Computed values

formula	space group	system	functional	remark	result
monoclinic MoSrO3	C2/m, #12	-	LDA+U	-	density of states within about 0.4 eV of the Fermi level 0.378 states/eV per atom
tetragonal Sn4AuIr	P4/mmm, #123	-	optB88-vdW	-	density of states within about 0.4 eV of the Fermi level 0.460 states/eV per atom
orthorhombic ZnNiPtTi	F222, #22	-	HSE06	doubtful: the average over energy may be far from the value at the Fermi level itself, and can even change the other way	density of states within about 0.4 eV of the Fermi level 0.271 states/eV per atom
tetragonal Zn4Au2PtRh5	I4/mmm, #139	-	SOGGA	-	density of states within about 0.4 eV of the Fermi level 0.950 states/eV per atom; energy of mixing from Pt3AuZn2 and Rh3AuZn2 in the P4/mmm structure -4.548 meV/atom
rhombohedral MoWTi6C4	R3m, #160	-	HSE06	-	density of states within about 0.4 eV of the Fermi level 0.523 states/eV per atom
tetragonal GaAlIn2Se4	I-42m, #121	-	MS2	-	density of states within about 0.4 eV of the Fermi level 0.113 states/eV per atom; energy of mixing from InGaSe2 and InAlSe2 in the I4/mcm structure -0.415 meV/atom
SrCaPt2Ga	C2	-	HSE06	-	density of states within about 0.4 eV of the Fermi level 0.332 states/eV per atom; highest zone-centre vibration of the computed cell 218.7 cm⁻¹
orthorhombic NiBaSO	Cmcm, #63	-	PBEsol	-	density of states within about 0.4 eV of the Fermi level 0.712 states/eV per atom; highest zone-centre vibration of the computed cell 528.9 cm⁻¹
monoclinic Al4N2PAs	Cm, #8	-	optPBE-vdW	-	density of states within about 0.4 eV of the Fermi level 0.098 states/eV per atom
orthorhombic Zn2CuNb	Cmmm, #65	-	BEEF-vdW	-	density of states within about 0.4 eV of the Fermi level 0.423 states/eV per atom
trigonal Sn3WS6Te2	P3m1, #156	at the lattice parameters of WMo3S6Te2	rVV10	doubtful	density of states within about 0.4 eV of the Fermi level 0.337 states/eV per atom
orthorhombic In2AuPd	Immm, #71	-	LDA	-	density of states within about 0.4 eV of the Fermi level 0.263 states/eV per atom
tetragonal SnCa8GeP2	I4/mmm, #139	at 2 GPa	HSE06	-	density of states within about 0.4 eV of the Fermi level 0.321 states/eV per atom
rhombohedral ZnMg3Ge8	R-3m, #166	-	vdW-DF2	-	density of states within about 0.4 eV of the Fermi level 0.281 states/eV per atom
AgAl	Pmma	-	SOGGA	-	density of states within about 0.4 eV of the Fermi level 0.211 states/eV per atom
orthorhombic GaAl5Mg2Ba2	C222, #21	-	HSE06	-	density of states within about 0.4 eV of the Fermi level 0.300 states/eV per atom; highest zone-centre vibration of the computed cell 329.6 cm⁻¹; energy of mixing from BaMgGa3 and BaMgAl3 in the I-4m2 structure 14.18 meV/atom
Mg2IrAl3	P63/mmc	-	PBEsol	-	density of states within about 0.4 eV of the Fermi level 0.398 states/eV per atom; shear modulus (Hill average) 53.39 GPa; Young's modulus (Hill average) 136.9 GPa; elastic constant C11 157.9 GPa; elastic constant C12 71.36 GPa; elastic constant C13 67.58 GPa
monoclinic Y6C2NO3	C2/m, #12	at 4 GPa	LDA	-	density of states within about 0.4 eV of the Fermi level 0.136 states/eV per atom
tetragonal AuPdSc	I4mm, #107	-	r2SCAN+SOC	-	density of states within about 0.4 eV of the Fermi level 0.490 states/eV per atom
tetragonal Al4Ir6VTa	I4/mmm, #139	-	LDA	-	density of states within about 0.4 eV of the Fermi level 0.368 states/eV per atom
monoclinic Fe5Hf	P2/m, #10	-	HSE06	-	density of states within about 0.4 eV of the Fermi level 0.422 states/eV per atom; spin polarisation near the Fermi level -23.84 %; largest spin moment on one atom 3.196 μB
cubic TaN	Pm-3m, #221	-	r²SCAN	-	density of states within about 0.4 eV of the Fermi level 0.634 states/eV per atom; highest zone-centre vibration of the computed cell 642.6 cm⁻¹
orthorhombic GaHf2In3Pd6	Cmmm, #65	-	r2SCAN+SOC	-	density of states within about 0.4 eV of the Fermi level 0.344 states/eV per atom
CrHfAs2	P-3m1	+2% biaxial strain in the (0001) plane, other dimensions held	N12	-	density of states within about 0.4 eV of the Fermi level 0.539 states/eV per atom; largest spin moment on one atom 2.348 μB; energy relative to the unstrained cell 10.72 meV/atom; mean in-plane stress, positive in tension 5.056 GPa